loss of one H atom from adsorbed CHNH₂ to the Ni(111) surface, leaving CHNH* and H* | optB88-vdW//rev-vdW-DF2 (remark: the same calculation in rev-vdW-DF2 missed its lab check) | barrier height from the adsorbed reactant to the transition state 0.94 eV
Al(CH₃)I* dissociation into AlI* and CH₃* on the Al-terminated θ-CuAl₂(001) surface | rev-vdW-DF2 (remark: this method missed its lab check) | barrier height from the adsorbed reactant to the transition state 0.60 eV
loss of one H atom from adsorbed H₂O to the Mo(110) surface, leaving OH* and H* | rev-vdW-DF2 (remark: this method missed its lab check) | barrier height from the adsorbed reactant to the transition state 0.37 eV | saddle-point energy with respect to the gaseous reactant -0.31 eV
loss of one H atom from adsorbed CH₂NCCH to the Ru(10-11) surface, leaving CHCNCH* and H* | RPBE//rev-vdW-DF2 | barrier height from the adsorbed reactant to the transition state 0.72 eV | saddle-point energy with respect to the gaseous reactant -2.51 eV
surface decomposition of SiBr₂* to SiBr* + Br* on the Si termination of TiSi₂(111) in the C54 phase | rev-vdW-DF2 (remark: this method missed its lab check) | barrier height from the adsorbed reactant to the transition state 0.50 eV | saddle-point energy with respect to the gaseous reactant -1.54 eV
Mo(OH)Cl* dissociation to Mo(OH)* and Cl* on the Mo/N termination of β-Mo₂N(001) | optB88-vdW//rev-vdW-DF2 (remark: the same calculation in rev-vdW-DF2 missed its lab check) | barrier height from the adsorbed reactant to the transition state 0.82 eV
loss of one H atom from adsorbed PH₂ to the Ni/Si-terminated NiSi(111) surface, leaving PH* and H* | RPBE//rev-vdW-DF2 (remark: the surface itself rearranges) | barrier height from the adsorbed reactant to the transition state 0.42 eV
the reaction AlHBr* → AlH* + Br* on Al-terminated Al3Ti(110) | rev-vdW-DF2 (remark: this method missed its lab check; the top lies below the separated reactants or products) | barrier height from the adsorbed reactant to the transition state 0.21 eV